Calculated properties

| formula | symmetry | case | functional | remark | result |
|---|---|---|---|---|---|
| Fe4RuV5 | P4/mmm, No. 123 | - | DFT-PBEsol | - | net magnetic moment μ 0.3 μ_B/atom |
| In2Mg6Zn(10-10) surface | P-62m, No. 189 | film 7.0 angstroms in thickness | r2SCAN+rVV10 | - | surface energy 0.8 J m⁻² |
| CoPdNi2 | P4/mmm | (110) surface, 7.3 Å film | hybrid DFT (HSE06) | doubtful: it includes the strain energy of another functional's geometry | surface energy 1.0 J m⁻² |
| Ti4MnIr | P4/mmm | (101) surface, 11.5 Å film | MACE-MPA-0 (machine-learned potential) | - | surface energy 2.3 J m⁻² |